DFT results

formula, space group, functional, formation energy [eV per atom]
SrLa8Sc7O24, "P-1, no. 2", HSE06, -3.50